Calculated properties

Formula & Case & Functional & Remark & Result \\
\hline
cadmium–rhenium neutral-atom pair in isolation & lowest electronic state found, relative to the separate atoms & scalar-relativistic r²SCAN & not checked against measurements & interaction energy at a separation of 0.4 Å 8015.2 eV; interaction energy at a separation of 0.45 Å 5535.5 eV; interaction energy at a separation of 0.5 Å 3930.9 eV; interaction energy at a separation of 0.6 Å 2137.9 eV; interaction energy at a separation of 0.7 Å 1225.3 eV; interaction energy at a separation of 0.8 Å 716.6 eV \\
Ni + Ni system (two neutral atoms in free space) & lowest electronic state found, relative to the separate atoms & scalar-relativistic PBE0 & not checked against measurements & interaction energy at a separation of 2 Å -1.463 eV \\
an isolated pair of neutral Be and C atoms & lowest electronic state found, relative to the separate atoms & scalar-relativistic CCSD(T) & not checked against measurements & interaction energy at a separation of 0.25 Å 426.5 eV; interaction energy at a separation of 0.3 Å 284.7 eV; interaction energy at a separation of 0.35 Å 196.8 eV; interaction energy at a separation of 0.4 Å 140.5 eV; interaction energy at a separation of 0.45 Å 103.5 eV; interaction energy at a separation of 0.5 Å 78.57 eV \\
an isolated pair of neutral Si and Kr atoms & lowest electronic state found, relative to the separate atoms & scalar-relativistic Hartree-Fock & not checked against measurements & interaction energy at a separation of 0.5 Å 1052.6 eV; interaction energy at a separation of 0.6 Å 596.6 eV; interaction energy at a separation of 0.7 Å 357.2 eV; interaction energy at a separation of 0.8 Å 230.0 eV; interaction energy at a separation of 0.9 Å 156.1 eV; interaction energy at a separation of 1 Å 108.7 eV \\
nitrogen–aluminum neutral-atom pair in isolation & lowest electronic state found, relative to the separate atoms & scalar-relativistic ωB97M-V & not checked against measurements & interaction energy at a separation of 1.3 Å 2.489 eV; interaction energy at a separation of 1.4 Å 0.141 eV; interaction energy at a separation of 1.5 Å -1.261 eV \\
chlorine–antimony neutral-atom pair in isolation & lowest electronic state found, relative to the separate atoms & scalar-relativistic r²SCAN & not checked against measurements & interaction energy at a separation of 1.2 Å 66.59 eV; interaction energy at a separation of 1.3 Å 44.17 eV; interaction energy at a separation of 1.4 Å 28.39 eV; interaction energy at a separation of 1.5 Å 17.43 eV; interaction energy at a separation of 1.6 Å 9.945 eV; interaction energy at a separation of 1.8 Å 1.589 eV \\
potassium–bismuth neutral-atom pair in isolation & lowest electronic state found, relative to the separate atoms & scalar-relativistic CCSD(T) & not checked against measurements; lacks spin-orbit coupling, which matters here & interaction energy at a separation of 3 Å -0.758 eV \\
phosphorus–xenon neutral-atom pair in isolation & lowest electronic state found, relative to the separate atoms & scalar-relativistic LDA & not checked against measurements & interaction energy at a separation of 1.2 Å 74.55 eV; interaction energy at a separation of 1.3 Å 51.37 eV; interaction energy at a separation of 1.4 Å 34.96 eV; interaction energy at a separation of 1.5 Å 23.55 eV; interaction energy at a separation of 1.6 Å 15.72 eV; interaction energy at a separation of 1.8 Å 6.867 eV \\
manganese–yttrium neutral-atom pair in isolation & lowest electronic state found, relative to the separate atoms & scalar-relativistic ωB97M-V & not checked against measurements & interaction energy at a separation of 0.6 Å 906.3 eV; interaction energy at a separation of 0.7 Å 528.9 eV; interaction energy at a separation of 0.8 Å 301.3 eV; interaction energy at a separation of 0.9 Å 174.4 eV; interaction energy at a separation of 1 Å 103.8 eV; interaction energy at a separation of 1.1 Å 63.06 eV \\
beryllium–palladium neutral-atom pair in isolation & lowest electronic state found, relative to the separate atoms & scalar-relativistic ωB97M-V & not checked against measurements & interaction energy at a separation of 1.5 Å 0.075 eV; interaction energy at a separation of 1.6 Å -0.989 eV \\
iron–copper neutral-atom pair in isolation & lowest electronic state found, relative to the separate atoms & scalar-relativistic LDA & not checked against measurements & interaction energy at a separation of 0.6 Å 612.0 eV; interaction energy at a separation of 0.7 Å 343.9 eV; interaction energy at a separation of 0.8 Å 203.8 eV; interaction energy at a separation of 0.9 Å 122.9 eV; interaction energy at a separation of 1 Å 73.59 eV; interaction energy at a separation of 1.1 Å 43.97 eV \\
boron–xenon neutral-atom pair in isolation & lowest electronic state found, relative to the separate atoms & scalar-relativistic MP2 & not checked against measurements; less sure, as one determinant describes the pair poorly & interaction energy at a separation of 0.2 Å 5205.9 eV; interaction energy at a separation of 0.7 Å 224.6 eV \\
tin–xenon neutral-atom pair in isolation & lowest electronic state found, relative to the separate atoms & scalar-relativistic LDA & not checked against measurements & interaction energy at a separation of 2.4 Å 1.209 eV; interaction energy at a separation of 2.6 Å 0.247 eV; interaction energy at a separation of 2.8 Å -0.171 eV; interaction energy at a separation of 3 Å -0.317 eV; interaction energy at a separation of 3.25 Å -0.326 eV \\
fluorine–calcium neutral-atom pair in isolation & lowest electronic state found, relative to the separate atoms & scalar-relativistic Hartree-Fock & not checked against measurements & interaction energy at a separation of 0.9 Å 52.43 eV; interaction energy at a separation of 1 Å 33.22 eV; interaction energy at a separation of 1.1 Å 21.24 eV; interaction energy at a separation of 1.2 Å 13.01 eV; interaction energy at a separation of 1.3 Å 7.046 eV; interaction energy at a separation of 1.4 Å 2.772 eV \\
vanadium–osmium neutral-atom pair in isolation & lowest electronic state found, relative to the separate atoms & scalar-relativistic LDA & not checked against measurements; lacks spin-orbit coupling, which matters here & interaction energy at a separation of 1 Å 121.9 eV; interaction energy at a separation of 1.1 Å 68.65 eV; interaction energy at a separation of 1.2 Å 36.66 eV; interaction energy at a separation of 1.3 Å 17.25 eV; interaction energy at a separation of 1.4 Å 5.771 eV; interaction energy at a separation of 1.5 Å -0.810 eV \\
antimony–lutetium neutral-atom pair in isolation & lowest electronic state found, relative to the separate atoms & scalar-relativistic Hartree-Fock & not checked against measurements & interaction energy at a separation of 1.5 Å 39.29 eV; interaction energy at a separation of 1.6 Å 27.02 eV; interaction energy at a separation of 1.8 Å 12.86 eV; interaction energy at a separation of 2 Å 5.630 eV; interaction energy at a separation of 2.2 Å 1.945 eV; interaction energy at a separation of 2.4 Å 0.300 eV \\
sodium–gallium neutral-atom pair in isolation & lowest electronic state found, relative to the separate atoms & scalar-relativistic PBE0 & not checked against measurements & interaction energy at a separation of 1 Å 54.80 eV; interaction energy at a separation of 1.1 Å 34.96 eV; interaction energy at a separation of 1.2 Å 23.12 eV; interaction energy at a separation of 1.3 Å 15.80 eV; interaction energy at a separation of 1.4 Å 11.10 eV; interaction energy at a separation of 1.5 Å 7.936 eV \\
helium–argon neutral-atom pair in isolation & lowest electronic state found, relative to the separate atoms & scalar-relativistic Hartree-Fock & the same calculation in r2SCAN missed its lab check on noble gases' repulsion below 80 eV & interaction energy at a separation of 1.2 Å 11.49 eV; interaction energy at a separation of 1.3 Å 8.348 eV; interaction energy at a separation of 1.4 Å 5.994 eV; interaction energy at a separation of 1.5 Å 4.265 eV; interaction energy at a separation of 1.6 Å 3.012 eV; interaction energy at a separation of 1.8 Å 1.477 eV \\
an isolated pair of neutral Fe and W atoms & lowest electronic state found, relative to the separate atoms & scalar-relativistic ωB97M-V & not checked against measurements & interaction energy at a separation of 0.7 Å 686.1 eV; interaction energy at a separation of 0.8 Å 378.9 eV; interaction energy at a separation of 0.9 Å 215.4 eV \\
bromine–barium neutral-atom pair in isolation & lowest electronic state found, relative to the separate atoms & scalar-relativistic MP2 & not checked against measurements & interaction energy at a separation of 1.8 Å 12.01 eV; interaction energy at a separation of 2 Å 3.721 eV; interaction energy at a separation of 2.2 Å -0.612 eV; interaction energy at a separation of 2.4 Å -2.784 eV \\
scandium–rubidium neutral-atom pair in isolation & lowest electronic state found, relative to the separate atoms & scalar-relativistic ωB97M-V & not checked against measurements & interaction energy at a separation of 0.25 Å 8358.2 eV; interaction energy at a separation of 0.3 Å 5482.6 eV; interaction energy at a separation of 0.35 Å 3817.8 eV; interaction energy at a separation of 0.4 Å 2658.5 eV; interaction energy at a separation of 0.45 Å 1875.7 eV; interaction energy at a separation of 0.5 Å 1367.0 eV \\
nickel–krypton neutral-atom pair in isolation & lowest electronic state found, relative to the separate atoms & scalar-relativistic MP2 & not checked against measurements & interaction energy at a separation of 0.35 Å 4490.5 eV; interaction energy at a separation of 0.4 Å 3090.0 eV; interaction energy at a separation of 0.45 Å 2216.1 eV; interaction energy at a separation of 0.5 Å 1620.6 eV; interaction energy at a separation of 0.6 Å 904.4 eV; interaction energy at a separation of 0.7 Å 528.5 eV \\
magnesium–aluminum neutral-atom pair in isolation & lowest electronic state found, relative to the separate atoms & scalar-relativistic MP2 & not checked against measurements & interaction energy at a separation of 0.8 Å 100.3 eV; interaction energy at a separation of 0.9 Å 63.86 eV; interaction energy at a separation of 1 Å 42.82 eV; interaction energy at a separation of 1.1 Å 30.12 eV; interaction energy at a separation of 1.2 Å 22.01 eV; interaction energy at a separation of 1.3 Å 16.49 eV \\
manganese–germanium neutral-atom pair in isolation & lowest electronic state found, relative to the separate atoms & scalar-relativistic r²SCAN & not checked against measurements & interaction energy at a separation of 0.6 Å 694.2 eV; interaction energy at a separation of 0.7 Å 413.7 eV; interaction energy at a separation of 0.8 Å 255.8 eV; interaction energy at a separation of 0.9 Å 158.6 eV; interaction energy at a separation of 1 Å 98.71 eV; interaction energy at a separation of 1.1 Å 62.35 eV \\
hafnium–rhenium neutral-atom pair in isolation & lowest electronic state found, relative to the separate atoms & scalar-relativistic PBE0 & not checked against measurements; lacks spin-orbit coupling, which matters here & interaction energy at a separation of 1.1 Å 154.0 eV; interaction energy at a separation of 1.2 Å 91.61 eV; interaction energy at a separation of 1.3 Å 53.65 eV; interaction energy at a separation of 1.4 Å 30.40 eV; interaction energy at a separation of 1.5 Å 16.27 eV; interaction energy at a separation of 1.6 Å 7.882 eV \\
neon–antimony neutral-atom pair in isolation & lowest electronic state found, relative to the separate atoms & scalar-relativistic ωB97M-V & not checked against measurements & interaction energy at a separation of 0.2 Å 9261.8 eV; interaction energy at a separation of 0.25 Å 5701.3 eV; interaction energy at a separation of 0.3 Å 3763.5 eV; interaction energy at a separation of 0.35 Å 2626.3 eV; interaction energy at a separation of 0.4 Å 1883.6 eV; interaction energy at a separation of 0.45 Å 1363.6 eV \\
an isolated pair of neutral Ar and Ga atoms & lowest electronic state found, relative to the separate atoms & scalar-relativistic PBE0 & not checked against measurements & interaction energy at a separation of 3 Å 0.052 eV; interaction energy at a separation of 3.25 Å 0.008 eV \\
ruthenium–tin neutral-atom pair in isolation & lowest electronic state found, relative to the separate atoms & scalar-relativistic PBE0 & not checked against measurements & interaction energy at a separation of 0.35 Å 8557.6 eV; interaction energy at a separation of 0.4 Å 5880.2 eV; interaction energy at a separation of 0.45 Å 4226.8 eV; interaction energy at a separation of 0.5 Å 3138.1 eV; interaction energy at a separation of 0.6 Å 1795.7 eV; interaction energy at a separation of 0.7 Å 1027.3 eV \\
hydrogen–gallium neutral-atom pair in isolation & lowest electronic state found, relative to the separate atoms & scalar-relativistic r²SCAN & not checked against measurements & interaction energy at a separation of 0.25 Å 414.0 eV; interaction energy at a separation of 0.3 Å 267.0 eV; interaction energy at a separation of 0.35 Å 179.8 eV; interaction energy at a separation of 0.4 Å 125.9 eV; interaction energy at a separation of 0.45 Å 91.29 eV; interaction energy at a separation of 0.5 Å 68.01 eV \\
oxygen–antimony neutral-atom pair in isolation & lowest electronic state found, relative to the separate atoms & scalar-relativistic MP2 & not checked against measurements & interaction energy at a separation of 0.5 Å 836.0 eV; interaction energy at a separation of 0.6 Å 470.1 eV; interaction energy at a separation of 0.7 Å 277.8 eV; interaction energy at a separation of 0.8 Å 171.6 eV; interaction energy at a separation of 0.9 Å 108.6 eV; interaction energy at a separation of 1 Å 67.74 eV \\
Au + Au system (two neutral atoms in free space) & lowest electronic state found, relative to the separate atoms & scalar-relativistic MP2 & not checked against measurements & interaction energy at a separation of 1.4 Å 62.02 eV; interaction energy at a separation of 1.5 Å 39.02 eV; interaction energy at a separation of 1.6 Å 23.97 eV; interaction energy at a separation of 1.8 Å 7.676 eV; interaction energy at a separation of 2 Å 0.812 eV; interaction energy at a separation of 2.2 Å -1.773 eV \\
magnesium–niobium neutral-atom pair in isolation & lowest electronic state found, relative to the separate atoms & scalar-relativistic ωB97M-V & not checked against measurements & interaction energy at a separation of 0.2 Å 9235.3 eV; interaction energy at a separation of 0.25 Å 5705.2 eV; interaction energy at a separation of 0.3 Å 3715.0 eV; interaction energy at a separation of 0.35 Å 2546.9 eV; interaction energy at a separation of 0.4 Å 1825.7 eV; interaction energy at a separation of 0.45 Å 1347.3 eV \\